{"formula": "added gallium atom in amorphous SiOₓ at x = 1.5", "case": "charge +1, Fermi level at mid-gap, mean over cells' lowest sites", "xc": "HSE06 on r2SCAN geometries", "remark": "not checked against measurements; the glass is a bond-switching model", "dissolution energy with respect to a free Ga atom [eV]": -0.98}
{"formula": "gas-phase dissociative electron attachment e⁻ + HNEtMe → C2H5⁻ + NHMe", "case": "parent molecule: ethylmethylamine", "xc": "CCSD(T)//ωB97X-D3(BJ)", "remark": "not checked against measurements", "0 K thermochemical threshold energy [eV]": 3.68}
{"formula": "Ru (0001), bare", "case": "HfI4 adsorbed on a full inhibitor layer of butanal (bound by butanal → C4H7O* + ½ H2; 3.8 per nm²), 1.57 nm² cell, gas at 10 Pa", "xc": "transition-state theory on r2SCAN+rVV10", "remark": "not checked against measurements; it binds more strongly between the inhibitors; with estimated vibrations", "log10 θ_eq of the intact molecule at 250 °C, neglecting reactions": -8.9}
{"formula": "(111)-oriented copper with 9.1 × 10¹⁴ fluorine atoms/cm² added to its bare surface", "case": "recoil ejection of CuF from the surface, kick along the outward normal to the group CuF as a whole with ligands that it shared with its neighbours, which has 9 Cu-Cu, 1 Cu-F and 2 F-Cu bonds to the surface and whose Cu lies 1.33 Å below the highest atom, 0.66 nm² cell at 0 K, one trajectory after a recoil of 6.213 eV", "xc": "r2SCAN molecular dynamics", "remark": "may be off, as the trajectory didn't conserve energy well", "CuF displacement along the outward normal at t = 138.24 fs [Å]": 3.52, "CuF displacement along the outward normal at t = 172.67 fs [Å]": 4.03}
{"formula": "gas-phase dissociation Ru(cod)(CO) → Ru(cod) + CO", "case": "cod: 1,5-cyclooctadiene", "xc": "PBE0-D3(BJ)//ωB97X-D3(BJ)", "remark": "not checked against measurements", "bond strength (BDE, 0 K) [eV]": 1.84}
{"formula": "Mn in the symmetric tilt Σ3(112)/[1-10] GB of fcc Ir", "case": "one solute atom per 0.72 nm²", "xc": "r2SCAN", "remark": "this method missed its lab check", "segregation energy at the most stable site, relative to a substitutional site in bulk Ir (negative = favorable segregation) [eV]": -0.06}
{"formula": "Pt + Hg system (two neutral atoms in free space)", "case": "lowest electronic state found, relative to the separate atoms", "xc": "scalar-relativistic MP2", "remark": "not checked against measurements; lacks spin-orbit coupling, which matters here", "interaction energy at a separation of 2 Å [eV]": 2.029, "interaction energy at a separation of 2.2 Å [eV]": -0.425, "interaction energy at a separation of 2.4 Å [eV]": -1.007}
{"formula": "Si", "sg": "Fd-3m", "case": "interstitial Ni at the intrinsic stacking fault on (111), charge 0", "xc": "r2SCAN (VASP)", "Bader charge of Ni at the lowest-energy site in the fault [e]": -0.3, "distance from Ni to its nearest Si neighbour at the most energetically favourable site in the fault [Å]": 2.217, "Bader charge of Ni far from the fault [e]": -0.3, "distance from Ni to its nearest Si neighbor in the bulk-like region far from the fault [Å]": 2.290, "relaxation volume at a bulk-like site far from the fault plane [Å³]": 4.2}